Simulation summary

DFT-PBEsol gives an yttrium substitutional on calcium in BaCaS2 (P63/mmc, No. 194) (site fraction 1/8) a computed largest gap near EF of 1.775 eV and a computed gap between the highest occupied and lowest unoccupied levels of 0.000 eV.
B3LYP predicts that a neutral selenium-on-tellurium antisite in Cd3HgSe3Te (P3m1, No. 156) (supercell of 32 atoms) has a computed largest gap near EF of 0.797 eV and a computed gap between the highest occupied and lowest unoccupied levels of 0.797 eV.
HISS predicts that a neutral C vacancy (next to 5 Ta and 1 Zr) in ZrTa3C4 (I4/mmm) (40-atom cell) has a DOS within ~0.4 eV of EF of 0.242 states/eV per atom.
DFT-PBEsol gives a neutral Cs vacancy (next to 4 Bi and 7 Cs) in Cs5KBi2 (P-6m2) (32-atom cell) a DOS within ~0.4 eV of EF of 0.968 states/eV per atom.